First-principles data

harmonic transition-state theory on RPBE//rev-vdW-DF2 predicts that *MoO2I2 → *MoO2I + *I on Mo(321) predosed with iodine to 5.4 atoms nm⁻² (1.11 nm² cell) (remark: the saddle has no imaginary mode on a rigid slab; the layer rearranges into a higher form than its reference, and a lower one may exist; may be too fast, as any rise to the separated fragments isn't counted) has a log10 of the reactive sticking probability at 300 °C, assuming no blocking by the layer of -10.4.